According to HSE06 on r2SCAN geometries, an In atom (bonded to 6 O; 3.68 Å from the defect) at an O vacancy (charge 0; the missing O was bonded to 2 In and 2 Zn; nearest metals Zn at 1.4 Å, Zn at 1.5 Å, In at 2.4 Å, In at 2.6 Å and Zn at 3.6 Å) in amorphous 3:1:1 indium-gallium-zinc oxide (remark: such values missed their lab check, which had only other elements; a learned potential made the glass) has a quadrupole coupling C_Q of ¹¹⁵In of 181 MHz.
At the LAK on r2SCAN geometries level, an In atom (with a share of the trapped electrons; neighbours O at 2.16, 2.25, 2.28 and 2.31 Å; nearest metal Zn at 3.08 Å; 3.91 Å from the defect) at interstitial H (charge -1; as a hydroxyl; nearest metals In at 2.6 Å, In at 2.7 Å, Ga at 2.7 Å, In at 2.8 Å and In at 3.0 Å) in amorphous 2:1:2 indium-gallium-zinc oxide (remark: such values missed their lab check, which had only other elements; a learned potential made the glass; it may ionize in a larger cell; metals trap two of the electrons, and in HSE06 such forms are almost never as stable as charge +1; includes a lasting rearrangement of the glass) shows a quadrupole coupling C_Q of ¹¹⁵In of 197 MHz and a field-gradient asymmetry η of 0.58.
According to HSE06 on r2SCAN geometries, an In atom (bonded to 5 O at 2.09 to 2.21 Å) in a-In2O3 (defect-free, melt-quenched sample 6) (remark: such values missed their lab check, which had only other elements; a learned potential made the glass) has a quadrupole coupling C_Q of ¹¹⁵In of 333 MHz.
At the HSE06 on r2SCAN geometries level, an In atom (bonded to 5 O at 2.04 to 2.29 Å) in amorphous In-Zn oxide (In:Zn = 2:1) (defect-free, quenched sample 8) (remark: such values missed their lab check, which had only other elements; a learned potential made the glass) shows a quadrupole coupling C_Q of ¹¹⁵In of -324 MHz.
At the r²SCAN level, an In atom (with a share of the trapped electrons; neighbours O at 2.18, 2.18, 2.18 and 2.31 Å; nearest metal In at 2.84 Å; 3.67 Å from the defect) at an O vacancy holding one H (charge -1; as H on metal; the missing O was bonded to 1 In, 1 Ga and 1 Zn; nearest metals Zn at 1.9 Å, Ga at 1.9 Å, In at 2.2 Å, Ga at 3.2 Å and In at 3.7 Å) in amorphous In-Ga-Zn oxide (In:Ga:Zn = 3:2:1) (remark: such values missed their lab check, which had only other elements; a learned potential made the glass; metals trap two of the electrons, and in HSE06 such forms are almost never as stable as charge +1) shows a quadrupole coupling C_Q of ¹¹⁵In of -252 MHz and a field-gradient asymmetry η of 0.32.
At the HSE06 on r2SCAN geometries level, an In atom (bonded to 5 O at 2.08 to 2.29 Å) in amorphous indium zinc oxide with an atomic In:Zn ratio of 1:2 (defect-free, melt-quenched sample 7) (remark: such values missed their lab check, which had only other elements; a learned potential made the glass) shows a quadrupole coupling C_Q of ¹¹⁵In of 363 MHz.
At the HSE06 on r2SCAN geometries level, an In atom (bonded to 6 O at 2.10 to 2.47 Å) in amorphous indium zinc oxide with an atomic In:Zn ratio of 5:1 (defect-free, melt-quenched sample 7) (remark: such values missed their lab check, which had only other elements; a learned potential made the glass) shows a quadrupole coupling C_Q of ¹¹⁵In of 168 MHz.
At the HSE06 on r2SCAN geometries level, an In atom (with a share of the trapped electrons; neighbours O at 2.07, 2.16, 2.24 and 2.38 Å; nearest metal In at 2.90 Å; 3.94 Å from the defect) at interstitial H (charge -1; as a hydroxyl; nearest metals Zn at 2.3 Å, Zn at 2.4 Å, Zn at 2.5 Å, In at 2.9 Å and Zn at 2.9 Å) in amorphous In-Ga-Zn oxide (In:Ga:Zn = 5:1:6) (remark: such values missed their lab check, which had only other elements; a learned potential made the glass; it may ionize in a larger cell; metals trap two of the electrons, and in HSE06 such forms are almost never as stable as charge +1; includes a lasting rearrangement of the glass) shows a quadrupole coupling C_Q of ¹¹⁵In of -332 MHz and a field-gradient asymmetry η of 0.34.
At the HSE06 on r2SCAN geometries level, an In atom (bonded to 6 O; 2.66 Å from the defect) at interstitial H (charge -1; as a hydroxyl; nearest metals In at 2.6 Å, In at 2.7 Å, In at 2.7 Å, In at 3.0 Å and In at 3.1 Å) in amorphous 4:1:1 indium-gallium-zinc oxide (remark: such values missed their lab check, which had only other elements; a learned potential made the glass; it may ionize in a larger cell; metals trap two of the electrons, and in HSE06 such forms are almost never as stable as charge +1) shows a quadrupole coupling C_Q of ¹¹⁵In of -142 MHz.
According to r²SCAN, an In atom (bonded to 6 O at 2.10 to 2.25 Å) in amorphous indium gallium oxide with an atomic In:Ga ratio of 1:1 (defect-free, melt-quenched sample 7) (remark: such values missed their lab check, which had only other elements; a learned potential made the glass) has a quadrupole coupling C_Q of ¹¹⁵In of 60 MHz and a field-gradient asymmetry η of 0.54.
According to HSE06 on r2SCAN geometries, an In atom (bonded to 6 O at 2.07 to 2.36 Å) (the higher in coupling of 2 such) in amorphous 2:3:1 indium-gallium-zinc oxide (defect-free, melt-quenched sample 6) (remark: such values missed their lab check, which had only other elements; a learned potential made the glass; the sign means little, as η is near 1) has a quadrupole coupling C_Q of ¹¹⁵In of -243 MHz.
According to HSE06 on r2SCAN geometries, an In atom (bonded to 6 O; 3.48 Å from the defect) at an O vacancy (charge +2; the missing O was bonded to 2 In and 1 Ga; nearest metals Ga at 2.1 Å, In at 2.4 Å, In at 2.4 Å, Zn at 2.9 Å and In at 3.5 Å) in amorphous 10:1:1 indium-gallium-zinc oxide (remark: such values missed their lab check, which had only other elements; a learned potential made the glass) has a quadrupole coupling C_Q of ¹¹⁵In of -149 MHz.